{"compound": "BaSi6N8", "space_group": "Imm2", "method": "DFT-r2SCAN", "effective hole mass parallel to a [m0]": 1.1, "hole effective mass along [010] [m0]": 1.7, "effective hole mass along the crystallographic c axis [m0]": 5.7}
{"compound": "RhSbBr₆", "space_group": "C2, No. 5", "method": "r2SCAN+rVV10", "hole effective mass at 12° from [101] [m0]": 1.1, "hole effective mass along [010] [m0]": 2.4, "hole effective mass at 13° from [101̄] [m0]": 3.3}
{"compound": "SrGaBrCl₂", "space_group": "P2₁/m, No. 11", "method": "r2SCAN+rVV10", "hole effective mass m_h* at 6° from [100] [m0]": 1.7, "hole effective mass at 6° from the normal to the ab plane [m0]": 2.6, "hole effective mass along [010] [m0]": 6.7}
{"compound": "Cs2NaBAs2", "space_group": "C2/m", "method": "r2SCAN+rVV10", "hole effective mass along [010] [m0]": 1.7, "hole effective mass m_h* at 5° from [001] [m0]": 2.1, "effective mass of holes at 5° to the bc-plane normal [m0]": 7.7}
{"compound": "NaMoO₃F", "space_group": "P2₁/m, No. 11", "method": "DFT-r2SCAN", "hole effective mass m_h* at 5° from [100] [m0]": 4.9, "hole effective mass along [010] [m0]": 9.6, "hole effective mass at 5° from the normal to the ab plane [m0]": 17}
{"compound": "NH4CdBr3", "space_group": "Pnma", "method": "r2SCAN+rVV10", "effective hole mass parallel to a [m0]": 1.3, "hole effective mass along [010] [m0]": 1.9, "effective hole mass along the crystallographic c axis [m0]": 16}
{"compound": "GdOAt", "space_group": "P4/nmm", "method": "r2SCAN+rVV10", "hole effective mass in the ab plane [m0]": 0.42, "effective hole mass along the crystallographic c axis [m0]": 3.4}
{"compound": "defect stannite ZnIn₂Se₄", "method": "r2SCAN+rVV10", "hole effective mass in the ab plane [m0]": 0.64, "effective hole mass along the crystallographic c axis [m0]": 0.75}
{"compound": "NbVO₄", "space_group": "I4₁md, No. 109", "method": "r2SCAN+U", "hole effective mass in the ab plane [m0]": 4.2, "effective hole mass along the crystallographic c axis [m0]": 11}
{"compound": "KAcTeSe", "space_group": "R3m, No. 160", "method": "r2SCAN+rVV10", "hole effective mass in the ab plane [m0]": 0.83, "effective hole mass along the crystallographic c axis [m0]": 3.2}
{"compound": "C₄H₁₄F₆N₂O₆P₂U₂", "space_group": "P2₁/c, No. 14", "method": "r2SCAN+rVV10", "effective mass of holes at 10° to the bc-plane normal [m0]": 16, "hole effective mass along [010] [m0]": 30}
{"compound": "K₂LiIrH₆", "space_group": "P3̄m1, No. 164", "method": "DFT-r2SCAN", "hole effective mass in the ab plane [m0]": 50, "effective hole mass along the crystallographic c axis [m0]": 27}
{"compound": "Rb₂SeO₃", "space_group": "P321, No. 150", "method": "DFT-r2SCAN", "hole effective mass in the ab plane [m0]": 7.2, "effective hole mass along the crystallographic c axis [m0]": 4.0}
{"compound": "HgNi₂I₆", "space_group": "P3̄1m, No. 162", "method": "r2SCAN+U+rVV10", "hole effective mass in the ab plane [m0]": 1.1, "effective hole mass along the crystallographic c axis [m0]": 2.3}
{"compound": "Ga₃VO₇", "space_group": "R3m, No. 160", "method": "DFT-r2SCAN", "hole effective mass in the ab plane [m0]": 2.5, "effective hole mass along the crystallographic c axis [m0]": 2.4}
{"compound": "Na3Mg2SbO6", "space_group": "C2/m", "method": "DFT-r2SCAN", "hole effective mass m_h* at 9° from [001] [m0]": 4.3, "effective mass of holes at 9° to the bc-plane normal [m0]": 6.2, "hole effective mass along [010] [m0]": 8.5}
{"compound": "C₇H₆N₄O₂", "space_group": "P2₁/c, No. 14", "method": "r2SCAN+rVV10", "hole effective mass along [010] [m0]": 2.5, "hole effective mass at 30° from [101] [m0]": 3.1, "hole effective mass at 25° from [101̄] [m0]": 6.1}
{"compound": "Co₂CrTi₃(PO₄)₆", "space_group": "R3, No. 146", "method": "r2SCAN+U", "effective hole mass along the crystallographic c axis [m0]": 46}
{"compound": "TeO₃", "space_group": "Pna2₁, No. 33", "method": "DFT-r2SCAN", "effective hole mass along the crystallographic c axis [m0]": 3.3, "hole effective mass along [010] [m0]": 4.8, "effective hole mass parallel to a [m0]": 12}
{"compound": "NiSeO₄", "space_group": "Cmcm, No. 63", "method": "r2SCAN+U", "effective hole mass parallel to a [m0]": 1.2, "hole effective mass along [010] [m0]": 3.0, "effective hole mass along the crystallographic c axis [m0]": 4.7}
{"compound": "NaAgCl₂", "space_group": "R3̄m, No. 166", "method": "DFT-r2SCAN", "hole effective mass in the ab plane [m0]": 3.0, "effective hole mass along the crystallographic c axis [m0]": 2.0}
{"compound": "BaSnO₃", "space_group": "Pnma, No. 62", "method": "DFT-r2SCAN", "hole effective mass along [010] [m0]": 2.2, "effective hole mass along the crystallographic c axis [m0]": 3.5, "effective hole mass parallel to a [m0]": 24}
{"compound": "Se2S", "space_group": "C2", "method": "r2SCAN+rVV10", "hole effective mass m_h* at 15° from [001] [m0]": 0.32, "effective mass of holes at 15° to the bc-plane normal [m0]": 0.73, "hole effective mass along [010] [m0]": 0.95}
{"compound": "CeAgTeSe", "space_group": "R3̄m, No. 166", "method": "r2SCAN+rVV10", "hole effective mass in the ab plane [m0]": 13, "effective hole mass along the crystallographic c axis [m0]": 18}
{"compound": "CeAg₃Cl₇", "space_group": "Cm, No. 8", "method": "r2SCAN+rVV10", "hole effective mass along [010] [m0]": 2.8, "hole effective mass at 20° from [101] [m0]": 3.2, "hole effective mass m_h* at 26° from [001] [m0]": 6.8}
{"compound": "Nd3CuSiS7", "space_group": "P63", "method": "DFT-r2SCAN", "hole effective mass in the ab plane [m0]": 1.6, "effective hole mass along the crystallographic c axis [m0]": 6.1}
{"compound": "FrAg₃O₂", "space_group": "P3̄m1, No. 164", "method": "r2SCAN+rVV10", "hole effective mass in the ab plane [m0]": 0.66, "effective hole mass along the crystallographic c axis [m0]": 3.8}
{"compound": "Li₂CaIrCl₈", "space_group": "P1̄, No. 2", "method": "r2SCAN+rVV10", "effective mass of holes at 3° to the bc-plane normal [m0]": 7.7, "hole effective mass at 5° from the normal to the ab plane [m0]": 14, "hole effective mass m_h* at 5° from [010] [m0]": 43}
{"compound": "ZnSnTeO₆", "space_group": "P3̄1c, No. 163", "method": "DFT-r2SCAN", "hole effective mass in the ab plane [m0]": 2.7, "effective hole mass along the crystallographic c axis [m0]": 2.3}
{"compound": "Li₂CaTa₂O₇", "space_group": "Cmcm, No. 63", "method": "DFT-r2SCAN", "effective hole mass along the crystallographic c axis [m0]": 3.7, "effective hole mass parallel to a [m0]": 5.0, "hole effective mass along [010] [m0]": 6.4}
{"compound": "Na₂LiNiCl₆", "space_group": "P1, No. 1", "method": "r2SCAN+U", "hole effective mass at 12° from [011̄] [m0]": 1.2, "hole effective mass at 12° from [011] [m0]": 5.2, "effective mass of holes at 4° to the bc-plane normal [m0]": 29}
{"compound": "ZnMoF₆", "space_group": "R3̄, No. 148", "method": "r2SCAN+U", "hole effective mass in the ab plane [m0]": 7.2, "effective hole mass along the crystallographic c axis [m0]": 10}